Calculated properties

- TiN(111) capped with a complete NH layer in place of the next N layer, aniline adsorbed, 0.93 nm² periodic slab model: RPBE//r2SCAN+rVV10 (remark: not checked against measurements) energy of molecular adsorption, with negative values meaning bound 0.32 eV
- one Hf atom on free-standing pristine monolayer 1H-WS2: HSE06+rVV10 on r2SCAN+rVV10 geometries (remark: the same calculation in r2SCAN+rVV10 missed its lab check) transition-state energy for penetration relative to the free atom 1.10 eV